Simulation summary

The (11-20) surface of rhombohedral LaAgO2 in R-3m (5.7 Å slab) was studied in SevenNet-l3i5 (machine-learned potential), where its surface energy equals 0.68 J/m2.
Within PBE+D3, the (10-10) surface of zinc oxide (5.7 Å slab) (remark: doubtful: it includes the strain energy of another functional's geometry) is found to have a surface energy of 1.04 J/m2.